DFT results

At the DFT-PBEsol level, AlZr2Ti (P4/mmm) shows a volume per atom of 19 Å3/atom.

At the DFT-PBEsol level, trigonal ScCuS2 (P3m1, trigonal) shows an E_f of -1.4 eV/atom.

At the HISS level, tetragonal Ba4MgSn (P4/mmm, tetragonal) shows a minimum optical phonon frequency ω_min at the Γ point (imaginary modes negative) of 24.74 cm^-1.

According to r2SCAN+rVV10, orthorhombic Ti5Ir (Cmmm, orthorhombic) has a N(E) within ~0.2 eV of EF of 1.220 states/eV per atom.

At the optB88-vdW level, SrZn2SiAs (I4mm) shows a N(E) within ~0.2 eV of EF of 0.370 states/eV per atom.

At the PET-OMat-S (machine-learned potential) level, SrLa2Au (P4mm) shows an E_f of -0.4 eV/atom.

At the mBEEF level, rhombohedral Ba2OsBiO6 (R-3, rhombohedral) (at 3 GPa) (remark: not the ground state) shows a largest on-site spin moment of 2.094 μ_B.

According to DFT (r2SCAN), trigonal ScInAlN3 (P3m1, trigonal) (-2.25% [1-100] uniaxial strain) has a mean lateral strain ε_lat of 0.570 %.

According to r2SCAN+D3(BJ), trigonal TiZr4S3Se7 (P3m1, trigonal) has a volume per atom of 24 Å3/atom.

At the MS-B86bl level, ZrTi3Sb2P2 (P3m1) shows an E_f of -1.0 eV/atom.

According to HLE16, monoclinic RbCrTeS (Cm, monoclinic) (remark: doubtful: the gap is so narrow that the bands may be inverted) has a harmonic mean of the directional hole effective masses of 0.796 mₑ.

At the DFT-PBEsol level, Pb2Zn2S3Te (Pm) (on the lattice of Pb2Cd2S3Te) (remark: without LO-TO splitting) shows a maximum zone-center phonon frequency (no LO-TO splitting) of 279 cm^-1.

At the PET-OMat-S (machine-learned potential) level, Mo3In (Cmmm) shows an E_f of 0.2 eV/atom.

At the DFT (r2SCAN) level, orthorhombic Zr2Nb2AlGa (Cmcm, orthorhombic) shows a volume per atom of 19 Å3/atom.

At the hybrid DFT (HSE06) level, tetragonal LaCuGa6 (P4/mmm, tetragonal) shows a volume per atom of 19 Å3/atom.

At the DFT (r2SCAN) level, rhombohedral CaSrNF (R3m, rhombohedral) (remark: doubtful) shows a harmonic mean of the directional hole effective masses of 4.129 mₑ.